DFT results

Cr3Pd [Pm-3n, #223] by RPA@r2SCAN -> ΔH_f 0.16 eV atom⁻¹
Ti3MoRh2 [P-3m1, #164] by MACE-MPA-0 (machine-learned potential) -> frequency of the lowest Γ-point optical mode (negative values denote imaginary frequencies) 93.89 1/cm
Ni3Ag2PtCu9 [Cm, #8] by HSE06 (remark: doubtful: it includes the strain energy of another functional's geometry) -> ΔH_f 0.05 eV atom⁻¹
CuSbAs2 [I-42d], +3% biaxial strain in the (001) plane, other dimensions held by r2SCAN -> mean NN distance 2.492 Å, minimum first-shell distance around Sb 2.704 Å, longest Sb–neighbour distance in the first coordination sphere 2.704 Å
Fr3CuAg2As2 [C2/m] by PET-MAD-S 1.6 (machine-learned potential) (remark: without LO-TO splitting) -> highest Γ-point phonon frequency 254 1/cm
Cd4SSe2Te [P4/mmm] by PBEsol -> ΔH_f -0.40 eV atom⁻¹
C6H10S6 [C2], at 6 GPa by HSE06+D3(BJ) -> electron effective mass 1.41 m0
SrCu2GeSb2 [P-3m1], -1% biaxial strain in the (0001) plane by HSE06 (remark: doubtful) -> computed band-gap energy 0.20 eV
Heusler UNi2In, (001) plane strained biaxially by +1.2% by PBEsol -> electronic density of states near the Fermi level (within about 0.2 eV) 1.531 states/eV per atom, ⟨v_F⟩ 1.823 10⁵ m/s, E_strained − E_unstrained 3.681 meV per atom, average in-plane stress (tensile positive) 2.974 GPa
Ag7Bi3 [C2/m], on the lattice of Ag7In3 by HSE06 -> electronic density of states near the Fermi level (within about 0.2 eV) 0.279 states/eV per atom
ordered Zr0.2Ti0.8Se2 [P-3m1, #164], at a pressure of 3 GPa by rVV10 -> cell volume per atom 21.6 Å³/atom
Ti4FeC2N3 [R3m, #160] by r2SCAN -> R at 589 nm 48.89 %, index of refraction at 589 nm 3.295, imaginary part of the refractive index at 589 nm 2.710, index of refraction at 193 nm 1.974, imaginary part of the refractive index at 193 nm 2.063
TiNb3CN3 [P3m1, #156], (0001) plane strained biaxially by +1.6% by LDA -> electronic density of states near the Fermi level (within about 0.2 eV) 0.434 states/eV per atom
SnSeTe [P1, #1] by r2SCAN+D3(BJ) -> electronic density of states near the Fermi level (within about 0.4 eV) 0.428 states/eV per atom
ordered LaP0.8Sb0.2 [Immm, #71] by MS-PBEl (remark: doubtful: it includes the strain energy of another functional's geometry) -> ΔH_f -1.55 eV atom⁻¹
Ni2Mn [P-3m1, #164] by MACE-MPA-0 (machine-learned potential) (remark: not the ground state) -> cell volume per atom 11.6 Å³/atom